Calculations on Hf3In5 intermetallic (space group Cmmm) with r²SCAN+SOC yield a computed band gap of 0.00 eV.

Calculations on V_Pt^0 (next to 3 S and 3 Se) in TaPt2SSe5 (space group P3m1) (36-atom host supercell, chemical potentials taken from the elemental phases) with PET-OMAD-S (machine-learned potential) (remark: doubtful: it includes the strain energy of another functional's geometry) yield a formation energy of 3.71 eV.

Calculations on the (001) surface of YWN3 (space group Cmcm) (9.0 Å film) with GGA-PBEsol yield an electron affinity of 5.00 eV.

With HISS, we obtain for a (110) slab of NbRuCu intermetallic (space group I4mm) (4.6 Å thick layer) a work function of 4.68 eV.

With WC, we obtain for β-tungsten monoboride a density of states within about 0.4 eV of the Fermi level of 0.388 states/eV per atom.

With GGA-PBEsol, we obtain for Zn_Cu (site 4 of 4) in Co2PtCu4Al3 intermetallic (space group P3m1) (1 in every 12 substituted) a density of states within about 0.4 eV of the Fermi level of 0.793 states/eV per atom, a spin polarisation near the Fermi level of -19.10 %, a net spin moment of the cell of 2.32 μB and a largest spin moment on one atom of 0.988 μB.

With PET-OMat-S (machine-learned potential), we obtain for a (110) slab of Y5Te (yttrium telluride) (space group P4/mmm) (13.4 Å thick layer) a surface energy of 0.67 J/m².

With r²SCAN, we obtain for Fe_Co in Co2Pd9Au intermetallic (space group P4/mmm) (1 in every 8 substituted) a density of states within about 0.4 eV of the Fermi level of 0.865 states/eV per atom, a spin polarisation near the Fermi level of -38.66 %, a net spin moment of the cell of 29.76 μB and a largest spin moment on one atom of 3.491 μB.

With r²SCAN, we obtain for CaTiGeO5 (space group C2/c) a lattice constant a of 6.670 Å, a lattice constant b of 8.882 Å and a lattice constant c of 7.133 Å.

With PET-OMat-S (machine-learned potential), we obtain for As_Ge (next to 2 Ge and 2 Si) in Sn3Ge4Si5 (space group Pm) (1 in every 8 substituted) a substitution energy of 0.25 eV.

With optPBE-vdW, we obtain for V_Pd^0 in RaPdO2 (radium palladium oxide) (space group Cmcm) (32-atom host supercell, chemical potentials taken from the elemental phases) a formation energy of 0.84 eV.

Calculations on V_Ge^0 (site 11 of 11) in ordered Sn0.3125Ge0.6875 (space group P1) (Ge-rich case, periodic cell with 48 atoms) with GGA-PBEsol yield a formation energy of 0.60 eV.

Calculations on La3Zn2Sn2 intermetallic (space group Immm) with GGA-PBEsol yield a density of states within about 0.4 eV of the Fermi level of 0.884 states/eV per atom.

With LDA, we obtain for Sc_i^0 in Ca2ScAg3 intermetallic (space group P4/mmm) (24-atom host supercell, chemical potentials taken from the elemental phases) (remark: doubtful: it includes the strain energy of another functional's geometry) a formation energy of 1.89 eV.

With HSE06, we obtain for Sc6SnSe5 (scandium tin selenide) (space group C2/m) a density of states within about 0.4 eV of the Fermi level of 0.441 states/eV per atom.

With r²SCAN, we obtain for C_N (next to 4 Hf and 1 N) in Hf2N2O (space group C2/m) (C doping level: 16.7%) a lattice constant a of 13.92 Å, a lattice constant b of 3.237 Å, a lattice constant c of 8.036 Å, a mean distance from the doped site to its 5 nearest neighbours of 2.155 Å and a change in volume per atom of 0.836 %.